With GGA-PBEsol, we obtain for yttrium monoaluminate(11-20) surface in R-3c, no. 167 (10.6 Å slab) an ionization energy of 6.51 eV.
With LDA, we obtain for the (11-20) surface of HgMgTe2 in R3m (9.2 Å film) an ionization energy of 5.57 eV.